With LDA (SIESTA, on a learned potential's structure, single-ζ), we obtain for the Mo Σ9(114) grain boundary (structure 2) a grain boundary specific resistivity of 0.9068 fΩ m².

With r2SCAN (our DFT code, on a learned potential's structure), we obtain for the Ru (11-24) grain boundary a grain boundary specific resistivity of 0.6849 fΩ m².